DFT results

Crystal  Case  Functional  Remark  Result
V_Ga near the SiO2/Al0.25Ga0.75N interface on the polar faces of Al0.25Ga0.75N  1.2-Å depth in Al0.25Ga0.75N relative to interface 2, (000-1) (N-polar) Al0.25Ga0.75N face adjoining SiO2, bonded to 4 N atoms  TASK  one site in one model; a metastable level in HSE06; the defect moves or rebonds away from this site; includes a wider rearrangement of the stack; not converged with the cell's size; the same calculation in HSE06 missed its lab check  transition level above valence band of Al0.25Ga0.75N (+2/-1) 1.47 eV; transition level above valence band of Al0.25Ga0.75N (0/-1) 1.32 eV
O on N's site with added H near the interface of Si3N4 on the polar faces of Al0.25Ga0.75N  4.1 Å into the Al0.25Ga0.75N from interface 1, the metal face, (0001), of Al0.25Ga0.75N against Si3N4  DFT-HSE06  one site in one model; the passivant doesn't stay bonded at the defect; its depth differs with its charge; this method missed its lab check  transition level above valence band of Al0.25Ga0.75N (+2/0) 2.18 eV
interstitial hydrogen close to the interface between Al2O3 and Al0.25Ga0.75N(0001)  2.1 Å inside the amorphous Al2O3 from interface 2, where it meets the N face (000-1) of Al0.25Ga0.75N, charge +1 geometry bonded to 1 O, charge -1 geometry bonded to 2 Al  HISS  one site in one model; a metastable level in HSE06; its depth differs with its charge; the same calculation in HSE06 missed its lab check  transition level above valence band of Al0.25Ga0.75N (0/-1) 1.72 eV